Calculated properties

Compound, Space group, Case, Method, Remark, a_iso(¹⁴N) [MHz], b(¹⁴N) in A∥ = a + 2b [MHz], e²Qq/h (¹⁴N) [MHz], η_EFG, net spin within the atom's Voronoi cell [electrons], s-orbital spin population in the atom's PAW sphere [electrons]
beta-trisilicon tetranitride, -, "V_N–Ti_Si center, charge -3, spin 1, on the N site with 3 Si at a mean 1.74 Å, about Cs symmetry, nucleus: N with 3 Si at 1.71 to 1.83 Å, 3.76 Å from the atom with the most spin, mean of 2 alike", hybrid DFT (HSE06), the ground state is unsure, 5.42, 0.34, -2.28, 0.16, 0.019, 0.003
wurtzite gallium(III) nitride, P63mc, "Li_Ga, charge +1, spin 3/2, about Cs symmetry, nucleus: N with 3 Ga at 1.91 to 1.92 Å and 1 Li at 1.95 Å, 3.35 Å from the atom with the most spin", hybrid DFT (HSE06), "a lower, rearranged state exists; the ground state is unsure", 3.58, 2.24, -0.72, 0.06, 0.162, 0.006
wurtzite AlN, P63mc, "C on N's site, charge +2, spin 1/2, about Cs symmetry, nucleus: N with 1 C at 1.59 Å and 3 Al at 1.81 to 2.01 Å, 1.59 Å from the atom with the most spin", hybrid DFT (HSE06), this charge is never the stable one; the ground state is unsure, 1.90, 5.48, 4.50, 0.37, 0.090, 0.002